First-principles data

According to rev-vdW-DF2, CH3CC adsorbed on Ru(0001) precovered with 9.8 O per nm² (1.02 nm² cell) has a shortest bond from adsorbate C to surface Ru of 1.94 Å, a longest C-C bond length within the adsorbate of 1.48 Å and a C-H bond length within the adsorbate of 1.10 Å.